Calculated properties

AgGeS2 [Pmn21, No. 31] by DFT (r2SCAN) => colour CIELAB (L*) 60, colour CIELAB (a*) 3, colour CIELAB (b*) 4, colour CIELAB (C*) 5
LuNi2SiH [Cmcm, No. 63] by DFT (r2SCAN) => field gradient Vzz (Lu) -12.3 ×10²¹ V/m², field gradient's asymmetry (Lu) 0.73, quadrupole coupling size (Lu) 1041 MHz, highest NQR line (Lu) 211 MHz, field gradient Vzz (Ni) -1.10 ×10²¹ V/m², field gradient's asymmetry (Ni) 0.64